When a C atom (in a molecule with no bond to the surface; bonded to 2 H and 2 C) of intact adsorbed EtCOOH on hydroxylated α-Al2O3(0001) slab carrying 15.3 bridging OH groups per square nanometer of surface (coverage 0.73 per nm²) is calculated with r²SCAN ΔSCF on r²SCAN+rVV10 geometries, the binding energy E_b of the carbon 1s level with respect to the vacuum level of the surface without adsorbates (calibrated to one measured line) is 290.32 eV. When B on Si's site next to N on O's site in Si2N2O (Cmc21) (charge -1, spin 1/2, about C1 symmetry, nucleus: B with 4 N at 1.51 to 1.60 Å, part of the defect, 1.51 Å from the atom with the most spin) is calculated with r²SCAN on HSE06 geometries (remark: in a test radical the isotropic part was over 25% off the all-electron value), the isotropic ¹¹B hyperfine coupling constant is -26.9 MHz and the axial part b of the boron-11 hyperfine tensor (where A∥ = a + 2b) is 2.75 MHz.